Computed values

compound  space group  case  theory  surface energy [J/m2]
Pd12W(100) surface  Im-3  -  r2SCAN meta-GGA  1.76
AuCa3N(221) surface  Pm-3m  -  DFT (PBEsol)  0.87
NiCrO2  P21/m  (100) surface  r2SCAN meta-GGA  1.11
PdSe (palladium(II) selenide)  P63/mmc  (11-21) surface plane  r2SCAN meta-GGA  0.48